formula; space group; system; method; min. optical phonon freq. at Γ (imag. as negative) [cm^-1]
Ba2Cu3S5 (barium copper sulfide); Cmmm; +2% biaxial strain in the (001) plane; r²SCAN; 19.65